Computed values

* Zr2CAs (P63/mmc, #194): r2SCAN imaginary dielectric function ε2 (interband only) at 0.5 eV 14, imaginary dielectric function ε2 (interband only) at 0.75 eV 7.7, imaginary dielectric function ε2 (interband only) at 1 eV 9.8, imaginary dielectric function ε2 (interband only) at 1.25 eV 9.3, imaginary dielectric function ε2 (interband only) at 1.5 eV 13, imaginary dielectric function ε2 (interband only) at 2 eV 14
* LuIn(BO3)2 (R-3, #148): r2SCAN electric field gradient (EFG) Vzz at oxygen nuclei -6.75 ×10²¹ V/m², O quadrupolar asymmetry parameter ηQ 0.73, O NQCC (absolute value) 4.18 MHz, O NQR frequency ν_NQR (highest line) 1.16 MHz
* Ni5ZnGa2 (I4/mmm, #139): r2SCAN bandwidth of hyperbolic dispersion 0.00 eV, interband ε2 averaged over 800–2500 nm 32
* Rb5AgO2S (P4/mmm, #123): r²SCAN+rVV10 volume 31.0 Å³ per atom